With r2SCAN meta-GGA, we obtain for orthorhombic Eu1 Nb8 O14 in Pbam, No. 55 an elongation ratio of the Wulff shape of 1, a Wulff shape flatness of 1.14, an area fraction of the dominant facet family in the Wulff shape of 34 %, a weighted surface energy γ̄ (Wulff shape) of 1.464 J/m^2, an energy of formation of a 5 nm nanocrystal of -2.618 eV/atom and a sphericity of the Wulff shape of 0.94.
Calculations on perovskite SrTaO2N in I4/mcm, No. 140 with G0W0 from r²SCAN (with r²SCAN's spin-orbit coupling added) yield a theoretical minimum direct band gap (G0W0+SOC) of 2.07 eV and a theoretical ΔEg (direct minus fundamental, SOC-corrected G0W0) of 0.00 eV.
Calculations on monoclinic Fe1 Ga2 Mn3 in Cm, No. 8 with r2SCAN meta-GGA yield a rigidity modulus of 50 GPa and a tensile modulus of 127 GPa.
Calculations on tetragonal Cu3 Sb1 Se4(102) surface in I-42m, No. 121 with RPBE yield a ΔE_H (RPBE) of -0.17 eV, an E_ads of OH (RPBE) of 0.68 eV and a RPBE adsorption energy of H relative to that of OH of -0.85 eV.
With r²SCAN+U, we obtain for triclinic Li4 Mn3 O7 in P-1, No. 2 a K0 of 109 GPa.
Calculations on Hf2VTe2 in I4/mmm with r²SCAN+rVV10 yield a magnetic moment of 0.0 μB/atom.
Calculations on tetragonal Al4 As1 Bi3 in I-42m, No. 121 with the study of doping limits (r²SCAN+rVV10, against HSE06's band edges) yield a CBM energy minus n-type Fermi-level pinning energy of -0.44 eV and a p-type doping limit relative to the valence band maximum of -0.37 eV.
Calculations on Pd5GeSb in P63cm with r²SCAN+rVV10 yield an enthalpy of formation of -0.4 eV/atom.
Calculations on monoclinic Bi1 La1 O4 in C2/c, No. 15 with the study of doping limits (r²SCAN, against HSE06's band edges) yield a CBM energy minus n-type Fermi-level pinning energy of -0.17 eV.
With r2SCAN meta-GGA, we obtain for chalcopyrite BeSnP2 a mass per unit volume of 3.96 g cm⁻³, an energy above the convex hull of competing phases of 4 meV/atom and a cohesive energy (E_coh) of 3.75 eV/atom.
Calculations on monoclinic ordered Ba0.125Sr1.875CuO3 in C2, No. 5 with r²SCAN+U yield a rigidity modulus of 59 GPa and a tensile modulus of 150 GPa.
With r2SCAN meta-GGA, we obtain for hexagonal Ga3 Sb3 Zr10 in P-62m, No. 189 an elongation ratio of the Wulff shape of 1, a Wulff shape flatness of 1.093, an area fraction of the dominant facet family in the Wulff shape of 37 %, a weighted surface energy γ̄ (Wulff shape) of 1.63 J/m^2, an energy of formation of a 5 nm nanocrystal of -0.454 eV/atom and a sphericity of the Wulff shape of 0.96.